First-principles data

ωB97M-V//PBE0-D3(BJ) predicts that the gas-phase reaction GeF4(NHMe2) → GeF4 + HNMe2 (remark: not checked against measurements) has a BDE_298 of 94.5 kJ/mol, a reaction Gibbs free energy at 298 K and 1 bar of 46 kJ/mol, a reaction Gibbs free energy at 500 K and 1 bar of 13 kJ/mol and a reaction Gibbs free energy at 700 K and 1 bar of -20 kJ/mol.
ωB97M-V//PBE0-D3(BJ) gives the gas-phase reaction HfCl3(OMe) → HfCl2(OMe) + Cl (remark: not checked against measurements) a BDE_298 of 511.3 kJ/mol, a reaction Gibbs free energy at 298 K and 1 bar of 465 kJ/mol, a reaction Gibbs free energy at 500 K and 1 bar of 433 kJ/mol and a reaction Gibbs free energy at 700 K and 1 bar of 401 kJ/mol.
r2SCAN-D4//PBE0-D3(BJ) gives the gas-phase reaction Ni(CO)3(py) → Ni(CO)3 + pyridine (py: pyridine) (remark: this method missed its lab check) a BDE_298 of 92.4 kJ/mol.
ωB97M(2)//PBE0-D3(BJ) gives the gas-phase reaction Hf(OMe)4(SMe2) → Hf(OMe)4 + Me2S (remark: not checked against measurements) a BDE_298 of 43.0 kJ/mol.